Simulation summary

MgScZn₁₀ (Pmmm, no. 47) by DFT-r2SCAN → volume per atom 16 Å³/atom
AuBaTe₃U (Cmcm, no. 63) by r2SCAN+rVV10 → shortest Au–Te bond length 2.77 Å, shortest U–Te bond length 3.14 Å, shortest Ba–Te bond length 3.47 Å